- an interstitial O2 molecule in amorphous Ga-Zn oxide (Ga:Zn = 2:1), mean over sites beside voids: HISS (remark: a learned potential made the glass; not checked against measurements; it may sooner change its charge at most sites; a lower hop is often missed; one hop doesn't show how mobile it is) lowest activation barrier ΔE‡ for single-step O₂ migration (charge 0) 1.61 eV
- the reaction Ru(C2H5)Cp(CO)2* + O* → Ru(C2H5)(CO)2* + cyclo[CH(O)CHCHCHCH]* on Ru(10-11): rev-vdW-DF2 (remark: this method missed its lab check; the saddle is only one stage's, and another may be higher; the barrier may be far too high, as the path may not begin at the reactant's lowest pose; DFT didn't follow the whole path) Ea relative to separately adsorbed reactants 1.37 eV
- Zn2SnO4 (P4122) with Ge on 6.25% of the Zn sites (1.5×10²¹ cm⁻³), periodic array of neutral dopants, site beside 4 O, at the undoped r2SCAN lattice, site symmetry 2, no spin-orbit coupling: HSE06 on r2SCAN geometries (remark: not checked against measurements; another form is close in energy, and other methods may prefer it; the conduction band edge is ill-defined) shift of the lowest split CBM level upon doping -1.378 eV, spectral weight of the lowest sublevel of the split CBM 47 %, change in energy on doping of the second-lowest level arising from the conduction band edge splitting 0.744 eV, spectral weight of the second-lowest CBM-derived level 52 %
- bare In0.5Ga0.5As(110), etch step *GaBr2 + HBr(g) → *GaBr2-Br + H (on 1 As), where Br is shared with In (HBr splitting its H-Br bond; once the site has reacted with 2 HBr), 1.46 nm² cell: HSE06-D3(BJ)//r2SCAN+rVV10 (remark: not checked against measurements; the alloy is an ordered stand-in; the molecule first splits at other atoms) activation energy, Ea, relative to an intermediate 1.12 eV, TS energy relative to isolated reactants -0.27 eV, reverse activation energy from an intermediate 1.36 eV
- W2N [I41/amd], free-standing 0.59 nm diameter [001] nanowire, 18 atoms per repeat, as W12N6: r²SCAN (remark: magnetic here, unlike the bulk, perhaps spuriously; functionals differ widely on its moments; another spin state competes) Fermi-level density of states D(EF) after broadening (EF lying in the energy gap) 0.0483 states/(eV atom)
- Al replacing Zr near the interface of an amorphous ZrO₂ layer on amorphous Al₂O₃, 2.7 Å into the amorphous ZrO2 from interface 1, at a site bonded to 8 O, Fermi level at the VBM of amorphous ZrO2, against fcc Al and hcp Zr: HISS (remark: one site in one model; a hybrid's energy for a metal is a doubtful reference; not checked against measurements) defect formation energy in charge state 0 4.72 eV
- amorphous indium-zinc oxide (5:1 In:Zn), O atom (bonded to 3 In; 3.81 Å from the defect) at interstitial H (charge +1; as a hydroxyl; nearest metals Zn at 2.3 Å, In at 2.4 Å, In at 2.4 Å, In at 2.6 Å and In at 3.7 Å): HSE06 on r2SCAN geometries (remark: such values missed their lab check; a learned potential made the glass) C_Q(¹⁷O) 6.16 MHz
- reaction cyclo[CCHCHCHCHCHCHCH]* → CHCHCHCHCHCCHCH* on Al/Cu-terminated η2-CuAl(001) (axes b < c < a): harmonic transition-state theory on rev-vdW-DF2 (remark: this method missed its lab check on barriers) log10(kf/s⁻¹) at 200 °C -0.2, log10(kf/s⁻¹) at 300 °C 2.0, log10(kf/s⁻¹) at 400 °C 3.6, log10(k_rev/s⁻¹) at 300 °C 2.6